First-principles data

Q: What does r2SCAN give for Cu2AuGa (Pmmn)?
A: The reflectivity at 450 nm is 53 %, the reflectivity at 550 nm is 59 %, the reflectivity at 633 nm is 73 % and the reflectivity at 650 nm is 75 %.

Q: What does r2SCAN+rVV10 give for Sn3Se4 (C2/m)?
A: The reflectivity at 450 nm is 42 %, the reflectivity at 550 nm is 40 %, the reflectivity at 633 nm is 33 % and the reflectivity at 650 nm is 33 %.